First-principles data

crystal, symmetry, system, functional, remark, result
Pd9AgBi2, "P4/mmm, No. 123", at p = 8 GPa, r2SCAN+SOC, -, cell volume per atom 15.8 A^3/atom
ZrTiMn2Co2, "Pc, No. 7", -, DFT-LDA, doubtful: it includes the strain energy of another functional's geometry, formation energy per atom -0.33 eV/atom
LiBa4Bi3O12, "Im-3m, No. 229", same cell size and shape as LiBa4Ta3O12, DD-r2SCANH, -, calculated direct band gap 2.904 eV; median optical transition energy 10.15 eV
In2BN3, "P3m1, No. 156", -, PET-OMat-S (machine-learned potential), -, formation energy per atom 0.21 eV/atom
Al3N2P, "Cmc21, No. 36", -, DFT (r2SCAN), -, formation energy per atom -1.22 eV/atom
HfCoSi, "R-3m, No. 166", -, DFT (r2SCAN), -, cell volume per atom 16.0 A^3/atom
BaNb5O8, "P4/m, No. 83", under biaxial strain of -0.75% in the (001) plane, hybrid DFT (HSE06), -, cell volume per atom 12.6 A^3/atom
Bi10Te3, "R-3m, No. 166", -, PET-MAD-S 1.6 (machine-learned potential), doubtful: it includes the strain energy of another functional's geometry, formation energy per atom -0.11 eV/atom
Sc4FeAl3, "P4/mmm, No. 123", under biaxial strain of +1.6% in the (001) plane, DFT (r2SCAN), -, strain along the (001) plane normal -2.111 %
MoCu3Co2, "P-6m2, No. 187", -, MACE-MPA-0 (machine-learned potential), -, stiffness matrix element C44 43.94 GPa; ν_VRH 0.366; polycrystalline longitudinal sound velocity 5.181 km s⁻¹; polycrystalline transverse sound velocity 2.384 km s⁻¹; Debye temperature from elastic constants 346.2 K
Cu2HgSnSSe3, "Amm2, No. 38", -, SCAN, doubtful: it includes the strain energy of another functional's geometry, formation energy per atom -0.25 eV/atom
PbCd3Te4, "R3m, No. 160", same cell size and shape as PbZn3Te4, SCAN+rVV10, -, electron band mass 0.45 m₀
wurtzite ZnSe, "P63mc, No. 186", under uniaxial strain of -2.25% in the [1-100] direction, PET-MAD-S 1.6+D3(BJ) (machine-learned potential), -, elastic strain energy 2.788 meV/atom; uniaxial tensile stress (negative in compression) -1.775 GPa
LaYScAlO6, R3, +1.6% biaxial strain in the (0001) plane, hybrid DFT (HSE06), -, calculated band gap Eg 5.90 eV
TlRhCrO6, P312, -, rSCAN, -, calculated band gap Eg 0.00 eV
CaSrO4, C2/m, at 12 GPa, DFT-LDA, -, cell volume per atom 11.2 A^3/atom
Sn2GeS6, "R-3, No. 148", -, TASK, -, hole effective mass mh* harmonically averaged over directions 1.446 m₀
BaScRhO6, "P-31c, No. 163", under biaxial strain of -1% in the (0001) plane, DFT (r2SCAN), -, magnetic moment per atom 0.22 μB/atom
LaYNi4Ga2, P-6m2, +2.4% biaxial strain in the (0001) plane, hybrid DFT (HSE06), -, cell volume per atom 17.7 A^3/atom
hexagonal ZnIn2S4, "P-3m1, No. 164", -, rev-vdW-DF2, doubtful: the gap is so narrow that the bands may be inverted, hole effective mass mh* harmonically averaged over directions 2.167 m₀
Ru3Ga, "Pm-3m, No. 221", -, SevenNet-0 (machine-learned potential), -, cell volume per atom 14.0 A^3/atom
Ta2TiSiC4, "P3m1, No. 156", "+2% biaxial strain parallel to (10-10), zero out-of-plane strain", hybrid DFT (HSE06), -, calculated band gap Eg 0.00 eV
Zr2Sn3Se10, "C2/m, No. 12", under uniaxial strain of +0.8% in the [010] direction, DFT-LDA, -, DOS near EF (about ±0.4 eV) 0.168 states/eV per atom; elastic strain energy 0.493 meV/atom; uniaxial tensile stress (negative in compression) 0.788 GPa
Ca2ZrO2Se2, I4/mmm, -, DFT (PBEsol), -, formation energy per atom -2.53 eV/atom
ZrTi2Pd5, "P4mm, No. 99", -, hybrid DFT (HSE06), -, DOS near EF (about ±0.4 eV) 0.459 states/eV per atom
SnClI, "Pnma, No. 62", -, vdW-DF2, -, calculated direct band gap 2.370 eV
NaAgO2, "Cmcm, No. 63", -, DFT (r2SCAN), -, mass density 4.743 g/cm³; nearest-neighbor distance averaged over all atoms 2.084 Å; lattice parameter a 3.490 Å; b 11.31 Å; unit-cell parameter c 5.779 Å; average of the 6 shortest interatomic distances from the Na site 2.438 Å
Pb2LaTaO6, "C2/m, No. 12", -, hybrid DFT (HSE06), -, calculated direct band gap 3.217 eV; hole effective mass mh* harmonically averaged over directions 0.790 m₀
Ru5Rh3, "Im-3m, No. 229", -, MS-B86bl, -, magnetic moment per atom 0.67 μB/atom
AgTmS2, R-3m, on the lattice of KTmS2, DFT (r2SCAN), -, magnetic moment per atom 0.50 μB/atom
Mg6O5Se, "C2/m, No. 12", -, MACE-MPA-0 (machine-learned potential), without LO-TO splitting, maximum zone-center phonon frequency (no LO-TO splitting) 538 cm-1
ScTeCl, "Pmmn, No. 59", -, rev-vdW-DF2, -, electron band mass 1.30 m₀